Computed values

| crystal | space group | system | functional | V/N [Å³/atom] |
|---|---|---|---|---|
| Sn7Ge3Si2 | P3m1 | -0.8% uniaxial strain along [1-100] | DFT (PBE) | 30.4 |
| monoclinic Cd2Pb3Se5 | C2/m, monoclinic | +1% biaxial strain in the (001) plane | MACE-MPA-0 (machine-learned potential) | 28.0 |
| tetragonal Zr2BiLiO6 | P4/mmm, tetragonal | - | DFT (PBE) | 14.1 |
| cubic Cr2V3C | P4_132, cubic | - | DFT (PBE) | 11.6 |